Task: estimate the r²SCAN+rVV10 result for antipolar orthorhombic (Pbca) HfO2 with Si on 12.5% of the cation sites, with the dopants filling adjacent cation planes in turn, normal to the polar phase's c axis (stress-free, Hf28Si4O64 cell).
Answer: mean Si charge state from Bader partitioning, positive for electron loss 3.30 e, mean Hf charge state from Bader partitioning, positive for electron loss 2.73 e and mean O charge state from Bader partitioning, positive for electron loss -1.40 e

Task: estimate the DFT (PBEsol) result for 2-atom Al cluster on H-passivated Si(111) with one H per surface Si atom (most stable cluster geometry obtained, surface reaction not included) (remark: the same calculation in r2SCAN+rVV10 missed its lab check; rests on an intact structure that is metastable against reacting with the surface).
Answer: cluster binding energy per atom vs. separated adatoms on the surface (positive = bound) 0.35 eV, energy to remove one atom from the cluster as an isolated adatom 0.71 eV, E/atom above the bulk metal 2.09 eV and per-atom atomisation energy of the adsorbed cluster into gas-phase atoms, leaving the clean slab 1.72 eV